## SiH4 adsorbed on GaN(10-10) with one NH2 on each top Ga and one H on each top N, intact molecule, surface coverage 1.01 nm^-2
r2SCAN+rVV10 results
minimum non-bonding separation of adsorbate Si from surface N: 3.14 Å
largest Si-H bond length change upon adsorption: 0.008 Å

## surface reaction H2(ads) + F(ads) → HF(ads) + H(ads) on Si-terminated IrSi(011) (b < a < c setting)
rev-vdW-DF2 results
breaking H–H bond length in the transition state: 1.10 Å
length of the forming H-F bond in the transition state: 1.16 Å
magnitude of the TS imaginary frequency with the slab atoms held fixed: 950 cm^-1
q_ads(TS), net Bader charge: -0.78 e
change in forward activation energy on including zero-point energy: 0.02 eV

## N DB with two Si back bonds near the Si3N4/(001) Si interface, 1.6 Å into the amorphous Si3N4 from interface 1, total charge +1, reaction: N-H + H in a bond of the channel → bare N + H2
r²SCAN results
remark: one path at one site in one model; not checked against measurements
Ea (forward): 2.54 eV
reverse barrier: 1.21 eV
energy change of the reaction (products minus reactants): 1.33 eV

## the gas-phase dissociative ionization e⁻ + Ga(tBu) → Ga⁺ + tBu + 2 e⁻
B2GP-PLYP-D3(BJ)//ωB97X-D3(BJ) results
remark: not checked against measurements
thermodynamic threshold energy at 0 K: 8.15 eV

## clean Ge(001)-2×1, reaction SiH3CH3(g) → SiH2CH3* + H* (dissociative adsorption) at the two atoms of one dimer (bare Ge and bare Ge), 2.56 nm² cell
rev-vdW-DF2//r2SCAN+rVV10 results
remark: not checked against measurements
adsorption energy prior to reaction, negative for binding: -0.38 eV
reaction energy ΔE, separated reactants → product: -1.23 eV

## RuAl(110) with 4.0 Cl per nm² on its terrace, etch step *AlCl + *Cl → AlCl2(g) (the Al is an adatom, and takes Cl from the terrace), 1.00 nm² cell
RPBE//r2SCAN+rVV10 results
remark: not checked against measurements; its electronic state is in doubt; r2SCAN+rVV10's magnetism here may be an artefact; the open-shell product is less sure
overall barrier including desorption (largest rise from any state to a later one): 2.71 eV

## cubic SiC in No. 216, (111) extrinsic stacking fault
PBEsol on r2SCAN geometries results
remark: not checked against measurements
planar fault energy: -23.4 mJ/m²

## unsupported (001) nanosheet comprising 3 cationic layers of orthorhombic Pca21-ZrO2, polar along c, added OH⁻/H⁺ ion pairs at 1 per 27 Å² cell, anion on the positive face and cation on the negative
LDA on r2SCAN+rVV10 geometries results
remark: not checked against measurements
surface formation energy (mean of both faces, relative to the crystal and free H2O at 0 K): 1.24 J/m^2
energy measured from the monoclinic (P21/c) bulk and a reservoir of free H2O at 0 K: 730.4 meV per cation
E_rel of the parent crystal (reference: bulk monoclinic P21/c): 40.1 meV per cation

## loss of one Cl atom from adsorbed BHCl to the Co(0001) surface, leaving BH* and Cl*
harmonic transition-state theory on optB88-vdW//rev-vdW-DF2 results
remark: the same calculation in rev-vdW-DF2 missed its lab check on barriers
log10 of the forward rate coefficient in s⁻¹ at 200 °C: 7.8
log10 of the forward rate coefficient in s⁻¹ at 300 °C: 8.6
log10 of the forward rate coefficient in s⁻¹ at 400 °C: 9.2
log10 of the site-normalized backward rate constant in s⁻¹ at unit coverages, 300 °C: 6.2

## amorphous multicomponent oxide with In, Ga and Zn cations in a mole ratio of 1:3:6, O atom (bonded to 2 In and 1 Zn; 3.04 Å from the defect) at an O vacancy holding one H (charge -1; as H on metal; the missing O was bonded to 2 Ga and 2 Zn; nearest metals Ga at 1.3 Å, Zn at 1.8 Å, Zn at 2.0 Å, Zn at 3.1 Å and Ga at 3.6 Å)
LAK on r2SCAN geometries results
remark: such values missed their lab check; a learned potential made the glass; metals trap two of the electrons, and in HSE06 such forms are almost never as stable as charge +1; includes a lasting rearrangement of the glass
electric quadrupole coupling constant C_Q of the O-17 nucleus: -3.80 MHz

## amorphous multicomponent oxide with In, Ga and Zn cations in a mole ratio of 2:1:2, O atom (bonded to 3 In and 1 Zn at 1.96 to 2.19 Å), pristine, quenched model 2
r²SCAN results
remark: such values missed their lab check; a learned potential made the glass
electric quadrupole coupling constant C_Q of the O-17 nucleus: 2.59 MHz
quadrupole asymmetry parameter η: 0.34

## otherwise H-covered Si(001)-2×1, band of the rock of SiH3 bonded to Ge (2 modes per cell) at the reacting site after the step Si2H6(g) → SiH3* + SiH3* (at the two atoms of one dimer (bare Si and bare Ge)), 2.4 nm² cell
GGA-PBEsol results
remark: the product may have lower forms
intensity-weighted centroid of the harmonic frequencies: 475 cm^-1